At the TASK level, Li₅NBr₂ in #71 (remark: doubtful) shows a conduction-band effective mass of 0.50 mₑ. At the vdW-DF-cx level, SrPbPBr in #160 (+1.5% uniaxial strain along [1-100], other dimensions held) shows a conduction-band effective mass of 0.29 mₑ. At the r2SCAN+D3(BJ) level, ScSb₅Te₉ in #156 shows a conduction-band effective mass of 0.19 mₑ. At the r2SCAN+D4 level, C20H16Br2 in P-1 shows a conduction-band effective mass of 1.62 mₑ. According to DFT (PBEsol), SnPbSrO₄ in #63 has a conduction-band effective mass of 0.41 mₑ. According to r2SCAN meta-GGA, Ga₆AsP₅ in #21 (remark: doubtful) has a conduction-band effective mass of 0.42 mₑ. According to r2SCAN+rVV10, W2Mo2Se3Te5 in P3m1 (-4.5% biaxial strain in the (0001) plane, other dimensions held) has a conduction-band effective mass of 0.41 mₑ. According to SCAN, ZnSnSSe in #186 has a conduction-band effective mass of 0.84 mₑ.